Simulation summary

Crystal	Symmetry	Theory	Result
Ca3NbO6	P21/c	r²SCAN	elastic modulus c11 211 GPa; elastic modulus c12 85.7 GPa; elastic modulus c13 78.8 GPa; elastic modulus c22 220 GPa; elastic modulus c23 83.5 GPa; elastic modulus c33 155 GPa
ScTa₄C₄	I4/m, tetragonal	r²SCAN	elastic modulus c11 455 GPa; elastic modulus c12 121 GPa; elastic modulus c13 119 GPa; elastic modulus c33 606 GPa; elastic modulus c44 153 GPa; elastic modulus c66 179 GPa